| Formula | Theory | Remark | Result |
|---|---|---|---|
| one Se atom on free-standing graphene with a 21.8° tilt boundary of pentagons and heptagons | transition-state theory on rev-vdW-DF2 on r2SCAN+rVV10 geometries | not checked against measurements; bonds of the sheet break open; the atom probably desorbs more easily than it passes; rough, by a factor of ten or more; no tunnelling | log10 of the jump frequency in s⁻¹ from the landing site over the through-membrane barrier at 25 °C -100.7; log10 of the jump frequency in s⁻¹ from the landing site over the through-membrane barrier at 400 °C -38.0 |
| one Br atom on free-standing graphene with a four-atom hole (one C and its three neighbours) whose 6 rim atoms each carry one H | transition-state theory on r2SCAN+rVV10 | not checked against measurements; the atom probably desorbs more easily than it passes; rough, by a factor of ten or more; no tunnelling | log10 of the jump frequency in s⁻¹ from the landing site over the through-membrane barrier at 25 °C -25.6; log10 of the prefactor for crossing the barrier through the sheet in s⁻¹, from where it lands, 25 °C 11.1; log10 of the jump frequency in s⁻¹ from the landing site over the through-membrane barrier at 400 °C -5.1; log10 of the prefactor for crossing the barrier through the sheet in s⁻¹, from where it lands, 400 °C 11.1 |
| one Cl atom on free-standing monolayer 1H-WSe₂ with two Se vacancies, one in each face and as close as they can be | transition-state theory on rev-vdW-DF2 on r2SCAN+rVV10 geometries | not checked against measurements; bonds of the sheet break open; rough, by a factor of ten or more; no tunnelling | log10 of the jump frequency in s⁻¹ from the landing site over the through-membrane barrier at 25 °C -40.5; log10 of the jump frequency in s⁻¹ from the landing site over the through-membrane barrier at 400 °C -10.9 |
| one H atom on free-standing graphene with a divacancy rebuilt as three pentagons and three heptagons | transition-state theory on rev-vdW-DF2 on r2SCAN+rVV10 geometries | not checked against measurements; bonds of the sheet break open; rough, by a factor of ten or more; no tunnelling | log10 of the jump frequency in s⁻¹ from the landing site over the through-membrane barrier at 25 °C -32.2; log10 of the jump frequency in s⁻¹ from the landing site over the through-membrane barrier at 400 °C -6.8 |